When Ga on Zr's site next to Nb on Zr's site in monoclinic ZrO2 (space group P21/c) (charge -1, spin 1/2, about C1 symmetry, nucleus: Zr with 7 O at 2.06 to 2.27 Å, 3.43 Å from the atom with the most spin) is calculated with r2SCAN on HSE06 geometries (remark: hardly checked against measurements for such a metal; the isotropic part lacks core polarization; in a test radical the isotropic part was over 25% off the all-electron value), the ⁹¹Zr anisotropic hyperfine coupling constant b (A∥ = a + 2b) is 0.61 MHz.